r2SCAN+rVV10 run on Ti2VCN2 [I4/mmm], neutral V vacancy, 30-atom cell, from the pure elements finished: formation energy E_f = 3.72 eV
vdW-DF3-opt2 run on GeS2 [Fdd2], (010) surface, 20.7 Å film (remark: doubtful: it includes the strain energy of another functional's geometry) finished: surface energy per unit area = 0.32 J/m^2
DFT (PBEsol) run on Al₂Se₂Te [I4₁md] finished: formation energy from the elements = -0.69 eV atom⁻¹
SevenNet-0 (machine-learned potential) run on SrHN [Cmcm], (001) slab, 8.1 Å thick finished: surface energy per unit area = 0.29 J/m^2
DFT (r2SCAN) run on TaVO₅ [P4/n], (100) slab, 6.8 Å thick finished: E_vac − E_VBM = 7.84 eV
DFT (r2SCAN) run on BaAl₂Te₄ [P4/nbm], Cs on the Ba site (Cs_{Ba}), 1 out of 4 finished: lattice parameter a = 8.749 Å, c = 6.766 Å, mean dopant-site bond length (CN = 8) = 3.772 Å, volume change per atom = 2.646 %
DFT (PBEsol) run on CdHg₂Zn₃Te₆ [P31m] (remark: doubtful: the gap is so narrow that the bands may be inverted) finished: conduction-band effective mass = 0.03 mₑ
DFT (r2SCAN) run on ZnAlSbTe [R3m], (112̄0) slab, 8.7 Å thick finished: electron affinity χ = 3.72 eV